r²SCAN+rVV10 run on isolated slab with 8 metal-atom layers built from bulk P42/nmc Hf0.5Zr0.5O2 in the (110) orientation, indexed on a 3.6 × 3.6 × 5.2 Å cell, Hf and Zr in alternate planes, in-plane lattice relaxed, with areas as cut, bare (remark: not checked against measurements) finished: distance between cation planes 1 and 2, counting inward from the surface (average of top and bottom faces) = 2.639 Å, distance between cation planes 2 and 3, counting inward from the surface (average of top and bottom faces) = 2.581 Å, distance between cation planes 3 and 4, counting inward from the surface (average of top and bottom faces) = 2.559 Å, distance between cation planes 4 and 5, counting inward from the surface (average of top and bottom faces) = 2.554 Å
r²SCAN+rVV10 run on unsupported 5-cation-layer (111) slab cleaved from ferroelectric o-ZrO2 (Pca21), bulk polarization along c, 1×2 supercell, OH⁻ on the positive termination and H⁺ on the negative one, each at a coverage of 3 per 92 Å² cell (remark: not checked against measurements) finished: interlayer separation Δz between cation planes 1 and 2 (plane 1 at the positive polar surface) = 2.935 Å, interlayer separation Δz between cation planes 2 and 3 (plane 1 at the positive polar surface) = 2.930 Å, interlayer separation Δz between cation planes 3 and 4 (plane 1 at the positive polar surface) = 2.955 Å, interlayer separation Δz between cation planes 4 and 5 (plane 1 at the positive polar surface) = 2.955 Å
r²SCAN+rVV10 run on m-HfO2 (011) slab in vacuum (P21/c, 8 cation layers), 1 O replaced by 2 F apiece on each surface per 37 Å² cell (remark: not checked against measurements) finished: distance between cation planes 1 and 2, counting inward from the surface (average of top and bottom faces) = 1.412 Å, distance between cation planes 2 and 3, counting inward from the surface (average of top and bottom faces) = 2.198 Å, distance between cation planes 3 and 4, counting inward from the surface (average of top and bottom faces) = 1.505 Å, distance between cation planes 4 and 5, counting inward from the surface (average of top and bottom faces) = 2.158 Å